DFT results

* Pb2ZrSnO6 (R3m): PBEsol hole effective mass m_h* harmonically averaged over directions 0.897 m₀